Simulation summary

Formula, Symmetry, Case, Method, Remark, Result
Cd2Br3F, C2/m, -, HSE06, -, calculated band gap energy Eg of the free-standing monolayer 4.49 eV
monoclinic HfO2, P21/c, "S on O's site, site 4e at 0.43 0.17 0.66", r²SCAN with HSE06 band edges, further charges may be stable, (4+/2+) level relative to the valence band maximum 1.38 eV; (4+/2+) level's depth below the conduction band minimum 4.31 eV; (2+/0) level relative to the valence band maximum 1.91 eV; (2+/0) level's depth below the conduction band minimum 3.78 eV; (0/2−) level relative to the valence band maximum 5.49 eV; (0/2−) level's depth below the conduction band minimum 0.20 eV
SrHf0.75Zr0.25O3, "Pnma, orthorhombic", randomly substituted solid solution, r²SCAN, -, V/N 13.7 Å^3/atom
C14H12CdN8S2, P-1, "(001) surface, ending in S over C, from the bulk band edges", r²SCAN+rVV10, -, VBM depth below vacuum 6.92 eV
Y2SnTe4 (1 0 0), "C2/m, monoclinic", "outermost layer a half-occupied layer of Sn, subsurface Te", r²SCAN+rVV10, -, mean tensile surface stress (τ11 + τ22)/2 0.2 N/m
defect chalcopyrite zinc aluminum selenide, -, "lithium substitutional on zinc, at the defect's most favorable μ limit", r²SCAN with HSE06 band edges, further charges may be stable, energy of defect formation with the Fermi level at the gap centre -0.01 eV
lithium aluminum nitride, "Ia-3, cubic", lithium interstitial, HSE06, -, (+/0) level relative to the valence band maximum 4.08 eV; donor ionization energy (+/0) 0.07 eV
hexagonal Sb2Te, P-3m1, dilute Se solute, r²SCAN+rVV10, it replaces Te; with a chemical potential of -0.22 eV for the replaced atom, enthalpy of solution from the pure element -0.41 eV
SrPdTeO6 (11-22), "P312, trigonal", "outermost layer O, subsurface 2 O", r²SCAN, -, γ_surf 1.21 J/m²
Gd2Cu(SO4)2(TeO3)2 (0 1 1), "P-1, triclinic", "outermost layer a half-occupied layer of O, subsurface O, a half-occupied layer of S, O, a half-occupied layer of O and Gd", r²SCAN, -, mean tensile surface stress (τ11 + τ22)/2 0.4 N/m
zincblende cadmium telluride, -, ruthenium substitutional on cadmium, HSE06, -, full width at half maximum of the emission band at 300 K for electron capture at charge +1 0.29 eV
AgMg2InSe4, "Cm, monoclinic", vacant indium site, r²SCAN+rVV10 with HSE06 band edges, -, unpaired electron number in the q = -1 state 0.00; unpaired electron number in the q = -2 state 1
La4Cu3MoO12 (0 0 1), "P2_1/m, monoclinic", "outermost layer O, subsurface La2MoO5, from the bulk band edges", HSE06, -, electron affinity 3.39 eV
Ca9CdO10, "C2/m, monoclinic", "indium substitutional on cadmium, at the defect's most favorable μ limit", r²SCAN with HSE06 band edges, -, defect formation energy of the +1 charge state for EF at the valence band edge -2.56 eV; defect formation energy of the -1 charge state for EF at the valence band edge 5.79 eV
AgAlSiSe4, I-4, Se on Si's site, r²SCAN+rVV10 with HSE06 band edges, further charges may be stable, "ZPL position for hole capture by a center of charge -1 1.64 eV; E_rel (h⁺ capture at q = -1) 0.58 eV; average vibrational quantum for hole capture by a center of charge -1 15 meV; Huang–Rhys factor (lower bound) for hole capture in the -1 charge state 37.2; classical nonradiative hole-trapping barrier (defect charge -1 before capture) 0.49 eV; Eem (radiative h⁺ capture, initial charge -1) 1.06 eV"
SrPtIn6 (1 0 2), "P4/mmm, tetragonal", "outermost layer In, subsurface In and In", r²SCAN, -, γ_surf 0.60 J/m²
BaTaSe3, "P6_3/mmc, hexagonal", -, r²SCAN+rVV10, -, N(EF) with SOC 0.26 per eV per atom
hexagonal GaTe, P63/mmc, F on Te's site, DD-RSH-CAM, -, (+/0) level relative to the valence band maximum 0.21 eV; donor ionization energy (+/0) 0.90 eV; acceptor ionization energy (0/−) 0.36 eV; (0/−) level's depth below the conduction band minimum 0.75 eV
V2CAs2, R-3m, -, r²SCAN+rVV10, -, exfoliation energy 24.1 meV/Å²; exfoliation energy 37 meV per atom; exfoliation energy relative to a lower-energy bulk stacking 26.5 meV/Å²; monolayer DOS at EF 0.62 per eV per atom; single-layer work function Φ 5.25 eV
NaVS2, R3m, "(10-11) surface, ending in S over Na and V", r²SCAN, -, work function Φ 3.88 eV
YWO4 (1 1 1), "Cmmm, orthorhombic", "outermost layer O, subsurface O and YW, from the bulk band edges", r²SCAN+U, -, electron affinity 3.30 eV
stannite-type Cu2CdSiTe4, -, indium substitutional on cadmium, DD-RSH-CAM, -, (+/0) level relative to the valence band maximum 1.30 eV; donor ionization energy (+/0) 0.20 eV; acceptor ionization energy (0/−) 1.33 eV; (0/−) level's depth below the conduction band minimum 0.18 eV
Na3NdSc2Te6, "C2/m, monoclinic", "fluorine substitutional on tellurium, Wyckoff 8j, x = 0.25, y = 0.18, z = 0.27", HSE06, 4f levels left out, (+/0) level relative to the valence band maximum 1.49 eV; donor ionization energy (+/0) 0.03 eV
Cu3VTe3Se (0001), "R3m, rhombohedral", "outermost layer 3 Cu, subsurface Se", r²SCAN, -, work function Φ 5.56 eV